At the DFT (r2SCAN) level, CdLiAsS₃ [Cc, monoclinic] shows a heat of formation of -0.72 eV atom⁻¹. According to DFT (r2SCAN), HfRbF₅ [P2₁2₁2₁, orthorhombic] has a heat of formation of -3.81 eV atom⁻¹. According to DFT (r2SCAN), Ir₄La₃Ge₁₃ [Pm3̄n, cubic] has a heat of formation of -0.52 eV atom⁻¹. At the DFT (r2SCAN) level, RuFeMnTa [F4̄3m, cubic] shows a heat of formation of -0.15 eV atom⁻¹.